Compound & Symmetry & System & Theory & Remark & Result \\
\hline
Cu2ZnGeTe3S & Cm & +1.2% uniaxial deformation along [010] & GGA-PBEsol & without LO-TO splitting & maximum zone-center phonon frequency (no LO-TO splitting) 303 cm-1 \\
TiTaAl2 & Cmmm & - & PET-OMAD-S (machine-learned potential) & - & bulk modulus 131 GPa \\
Li2Be2PAs & P4mm & - & GGA-PBEsol & - & lowest optical-branch frequency at the BZ center (negative for an imaginary mode) 151.8 cm-1; average high-frequency dielectric constant 8.861; isotropic average of the lattice thermal conductivity tensor at 300 K 7.807 W/m·K; basal-plane (⊥ c) lattice thermal conductivity at T = 300 K 9.468 W/m·K; mean phonon thermal conductivity κ_ph at 300 K, excluding phonon-isotope scattering 7.838 W/m·K; polarization-averaged long-wavelength refractive index 2.977 \\
LaAuGa2 & R-3m & +3% biaxial (0001) strain at constant perpendicular cell length & HSE & - & D(E) averaged from about 0.2 eV below to about 0.2 eV above E_F 0.380 states/eV per atom; Fermi-surface average of v_F 6.801 10⁵ m/s; energy relative to the unstrained structure 26.25 meV/atom; average in-plane stress (σ_xx + σ_yy)/2 (tensile > 0) 5.707 GPa \\
CaY2Cu & P4/mmm & - & SevenNet-0 (machine-learned potential) & - & lowest optical-branch frequency at the BZ center (negative for an imaginary mode) 56.33 cm-1 \\
Zr3SiC & Pm-3m & - & GGA-PBEsol & without LO-TO splitting & maximum zone-center phonon frequency (no LO-TO splitting) 604 cm-1 \\
AgBiOSe & P4/nmm & (110)-plane biaxial strain: +1.5% & r²SCAN & without LO-TO splitting & maximum zone-center phonon frequency (no LO-TO splitting) 405 cm-1 \\
MgCaZn3Te5 & Imm2 & - & rVV10 & - & enthalpy of formation -0.68 eV per atom \\
Hf5Ag & P4/mmm & - & GGA-PBEsol & without LO-TO splitting & maximum zone-center phonon frequency (no LO-TO splitting) 148 cm-1 \\
MgCdZn3O5 & R3m & - & HSE & without LO-TO splitting & maximum zone-center phonon frequency (no LO-TO splitting) 644 cm-1 \\
Li2MgCd & Fm-3m & lattice fixed to that of Li2MgIn & r²SCAN & - & calculated band gap 0.00 eV \\
MnFeNiGa & F-43m & - & r²SCAN & - & enthalpy of formation -0.15 eV per atom \\
CuInSnTe4 & I-4 & - & evGW@r²SCAN & - & calculated band gap 1.25 eV \\
fluorite-type NiSi2 & - & - & GGA-PBEsol & - & lowest optical-branch frequency at the BZ center (negative for an imaginary mode) 310.3 cm-1; λ_ep 0.269; electron mean free path λ (300 K) 13.52 nm \\
Na2AlF5 & P4/mmm & - & DFT-LDA & - & enthalpy of formation -3.42 eV per atom \\
Pb4GeSn3 & P2 & - & GGA-PBEsol & without LO-TO splitting & maximum zone-center phonon frequency (no LO-TO splitting) 187 cm-1 \\
AuGaS2 & I-42m & - & HSE & - & calculated band gap 2.85 eV \\
ReB2 & R-3m & - & PET-OMAD-S (machine-learned potential) & - & lowest optical-branch frequency at the BZ center (negative for an imaginary mode) 93.18 cm-1 \\
L12 PtCu3 & - & (001)-plane biaxial strain: +2.4% & PBEsol+SOC & - & D(E) averaged from about 0.2 eV below to about 0.2 eV above E_F 0.471 states/eV per atom; Fermi-surface average of v_F 5.429 10⁵ m/s; energy relative to the unstrained structure 6.243 meV/atom; average in-plane stress (σ_xx + σ_yy)/2 (tensile > 0) 3.159 GPa \\
Ti2TaAl3 & P2/m & - & r²SCAN & - & V/N 16.2 Å^3/atom \\
LiTiNO & P-6m2 & - & GGA-PBEsol & doubtful & effective mass of electrons 0.72 m_0 \\
K2SeI4 & I4/mmm & - & WC & - & effective mass of electrons 0.48 m_0 \\
Ti2NbSn & Ama2 & - & GGA-PBEsol & without LO-TO splitting & maximum zone-center phonon frequency (no LO-TO splitting) 290 cm-1 \\
Zr3Rh2In3 & P-62m & - & PET-OMAD-S (machine-learned potential) & - & bulk modulus 121 GPa \\